DFT results

1. NaCd(BF₄)F₂ [C2]: DFT (r2SCAN) cell volume per atom 13 Å³/atom
2. BaZnAm2O5 [I4/mcm]: DFT (r2SCAN) cell volume per atom 15 Å³/atom